Simulation summary

Formula	Symmetry	Theory	Remark	Lowest plasmon energy (best-conducting or mean polarization) [eV]
titanium tantalum carbide TiTa2C	Cmmm	r2SCAN, for the best-conducting or the mean polarisation	above a zero of ε1 at 1.55 eV that is too damped to count	20.06